compound & space group & case & functional & energy relative to the unstrained structure [meV/atom] & ⟨σ∥⟩ (tension positive) [GPa] \\
\hline
ordered ZnS0.5Se0.5 & P3m1, trigonal & (0001) biaxial strain, ε = +3% & SevenNet-l3i5 (machine-learned potential) & 14.05 & 3.250 \\